First-principles data

We ran DFT-r2SCAN on MnPtTe (R3m) (-1.5% [1-100] uniaxial strain) and found that its net moment is 0.0 μB/atom.
When SrPt$_{2}$Zn$_{3}$ (Cmcm) is calculated with DFT-r2SCAN, the energy of formation is -0.7 eV/atom.